DFT results

## Hf4ZrS10 in C2/m
r2SCAN+D3(BJ) results
unit-cell parameter a: 13.30 angstrom
b lattice parameter: 3.630 angstrom
cell parameter along the c axis: 13.87 angstrom
lattice angle β of the conventional cell: 93.23 degrees

## orthorhombic Ca2AgZn3Sn4 in C222, #21, gallium-for-tin substitution (Ga_Sn) (site 2 of 3), 1 in 12
r2SCAN results
unit-cell parameter a: 6.308 angstrom
b lattice parameter: 6.352 angstrom
cell parameter along the c axis: 11.55 angstrom
mean distance between the dopant and its 4 nearest neighbours: 2.621 angstrom
atomic volume change ΔΩ/Ω0: -1.873 %

## orthorhombic ZrSSe in Pnma, #62
HSE06 results
unit-cell parameter a: 9.768 angstrom
b lattice parameter: 3.916 angstrom
cell parameter along the c axis: 6.772 angstrom
ρ_calc: 5.186 g/cm3
nearest-neighbor distance averaged over all atoms: 2.637 angstrom
shortest interatomic distance d_min: 2.635 angstrom

## Nb2In in I4/mmm, Ta substituting for Nb, 1 in 18
r2SCAN results
unit-cell parameter a: 3.499 angstrom
cell parameter along the c axis: 9.469 angstrom
mean distance between the dopant and its 14 nearest neighbours: 3.119 angstrom
atomic volume change ΔΩ/Ω0: -0.054 %

## Ni3In in Pm-3m, V substituting for In, 1 in 8
r2SCAN results
unit-cell parameter a: 3.675 angstrom
mean distance between the dopant and its 12 nearest neighbours: 2.510 angstrom
atomic volume change ΔΩ/Ω0: -1.952 %

## cubic NbV2 in Fd-3m, #227
r2SCAN results
unit-cell parameter a: 7.127 angstrom

## triclinic AsTeS2 in P1, #1
r2SCAN+D3(BJ) results
unit-cell parameter a: 4.729 angstrom
b lattice parameter: 5.972 angstrom
cell parameter along the c axis: 8.767 angstrom

## tetragonal Fe5Sb4 in I4/m, #87
r2SCAN results
unit-cell parameter a: 9.350 angstrom
cell parameter along the c axis: 3.880 angstrom

## tetragonal La2Ni3AlGe4 in P-4m2, #115, gallium-for-germanium substitution (Ga_Ge) (site 1 of 3), 25% Ga
r2SCAN results
unit-cell parameter a: 4.148 angstrom
cell parameter along the c axis: 10.29 angstrom
mean distance between the dopant and its 4 nearest neighbours: 2.426 angstrom
atomic volume change ΔΩ/Ω0: 0.123 %

## tetragonal ordered SrSe0.8Te0.2 in I4/m, #87, antimony-for-selenium substitution (Sb_Se), 1 in 16
HSE06 results
unit-cell parameter a: 10.09 angstrom
cell parameter along the c axis: 6.403 angstrom
mean distance between the dopant and its 6 nearest neighbours: 3.297 angstrom
atomic volume change ΔΩ/Ω0: 1.240 %

## ScCr2AlS6 in R3
r2SCAN results
unit-cell parameter a: 6.133 angstrom
cell parameter along the c axis: 16.69 angstrom

## tetragonal Mn2Fe3Pd3Ni2 in P4mm, #99, platinum-for-nickel substitution (Pt_Ni) (next to 4 Fe, 4 Mn and 4 Ni), 12.5% Pt
PBEsol results
remark: not the ground state
unit-cell parameter a: 2.694 angstrom
cell parameter along the c axis: 17.65 angstrom
mean distance between the dopant and its 12 nearest neighbours: 2.619 angstrom
atomic volume change ΔΩ/Ω0: 1.125 %

## rhombohedral Ba2PdAu6Si in R-3m, #166
r2SCAN results
unit-cell parameter a: 6.664 angstrom
cell parameter along the c axis: 18.80 angstrom

## tetragonal Rh3Al in P4/mbm, #127, cobalt-for-rhodium substitution (Co_Rh) (12-fold site), 1 in 24
r2SCAN results
unit-cell parameter a: 5.203 angstrom
cell parameter along the c axis: 4.030 angstrom
mean distance between the dopant and its 12 nearest neighbours: 2.689 angstrom
atomic volume change ΔΩ/Ω0: -0.260 %

## Cu3TaSe2Te2 in Cmm2, Ag substituting for Cu (site 2 of 2), 1 in 12
r2SCAN results
unit-cell parameter a: 8.203 angstrom
b lattice parameter: 8.443 angstrom
cell parameter along the c axis: 5.810 angstrom
mean distance between the dopant and its 6 nearest neighbours: 2.811 angstrom
atomic volume change ΔΩ/Ω0: 1.947 %

## monoclinic Cu2CoCrO4 in C2/m, #12, nitrogen-for-oxygen substitution (N_O) (next to 3 Co and 1 Cu), 1 in 16
PBEsol results
unit-cell parameter a: 4.885 angstrom
b lattice parameter: 2.885 angstrom
cell parameter along the c axis: 11.37 angstrom
mean distance between the dopant and its 4 nearest neighbours: 1.843 angstrom
atomic volume change ΔΩ/Ω0: -0.131 %